{"formula": "rhombohedral gold aluminum carbide Au2Al2C3", "sg": "R3m", "xc": "PET-OMat-S (machine-learned potential)", "formation energy [eV/atom]": 0.78}
{"formula": "monoclinic NbWGe2Si2", "sg": "C2/m", "case": "(001) biaxial strain, ε = -1.6%", "xc": "revTPSS", "density of states within about 0.2 eV of the Fermi level [states/eV per atom]": 0.268}
{"formula": "monoclinic Na6CdSn2 intermetallic", "sg": "C2/m", "case": "(100) biaxial strain, ε = -1%", "xc": "DFT (r2SCAN)", "lattice constant a [Å]": 10.30, "lattice constant b [Å]": 5.402, "lattice constant c [Å]": 9.261, "density [g/cm³]": 3.162, "mean distance to the nearest neighbour [Å]": 3.026, "shortest distance from Na to its first shell of neighbours [Å]": 3.136}
{"formula": "tetragonal indium zirconium nitride InZrN2", "sg": "P4/mmm", "xc": "DFT (r2SCAN)", "volume [Å³/atom]": 12.7}